First-principles data

compound  symmetry  system  method  result
Ni  -  (1 1 1) face, 6.0 Å thick layer  GGA-PBEsol  mean nearest-neighbor separation 2.425 Å; slab thickness between the outermost nuclei 3.941 Å; minimum atomic pair distance r$_{min}$ 2.425 Å
monoclinic Ge$_{3}$Si$_{11}$  Cm, No. 8  Ga$_\text{Ge}$ (site 2 of 3), 1 in every 6 substituted  r²SCAN  a 27.76 Å; b-axis length 3.866 Å; c 5.502 Å; mean dopant–neighbour distance over the 4 closest atoms 2.406 Å; relative change in volume per atom 0.111 %